Computed values

Within r²SCAN, grain boundary diffusion of Ru along the Σ3(112)[1-10] symmetric tilt boundary of fcc Rh (remark: this method missed its lab check) is found to have a ΔE_sub of Ru relative to the most stable Ru state there of 0.00 eV, a ΔE(Ru_Rh–V_Rh) vs. the lowest-energy Ru configuration there of 1.50 eV and an energy of the Ru interstitial/interstitialcy relative to the lowest-energy Ru configuration there of 2.58 eV.